DFT results

Calculations on PbSn$_{2}$BrF$_{5}$ (space group P4mm) with r2SCAN+rVV10 yield a density of 6.61 g/cm³, an energy above competing phases of 24 meV/atom and a cohesive energy of 4.00 eV/atom.